Calculated properties

- Zr₃PbO₈ in I-42m, tetragonal, neutral O monovacancy (4-fold site), pure-element reservoirs, 24-atom supercell: hybrid DFT (HSE06) ΔEf 1.55 eV